Simulation summary

| compound | symmetry | case | theory | calculated band gap [eV] |
|---|---|---|---|---|
| CdCaF4 | P4/mmm, No. 123 | ε_biax = -1.6% in the (100) plane | DFT-HSE06 | 6.24 |